rhodium in place of an tantalum atom in amorphous Ta75Si25, avg. over sites | r²SCAN (remark: not checked against measurements; a learned potential made the glass; sites were chosen for an easy hop of the host's atom) | binding energy to a neighboring Ta vacancy (positive = attractive): 0.06 eV | hopping barrier to a neighbouring vacant Ta site: 1.05 eV | ΔEa vs Ta self-diffusion, vacancy hop (barrier difference − binding): 0.50 eV